Simulation summary

- α-cristobalite SiO2(101) with a single-silanol density of 4.9 nm⁻², reaction O-BCl(OH)* + H2O → O-B(OH)2* + HCl (co-reactant's ligand exchange; following O-H* + BCl3 → O-BCl2* + HCl and then O-BCl2* + H2O → O-BCl(OH)* + HCl; the grafted B is bonded to one O of the surface), calculated in a cell of 1.63 square nanometers: rev-vdW-DF2//r2SCAN+rVV10 (remark: r2SCAN+rVV10 missed its lab check on barriers) barrier height ΔE‡ referenced to the adsorbed reactant state 0.43 eV, energy of the activated complex with the isolated reactants taken as zero -0.26 eV, reverse activation barrier E_a,r with respect to the adsorbed products 0.58 eV, maximum rise in energy from any state to a later one on the full reaction and desorption profile 0.45 eV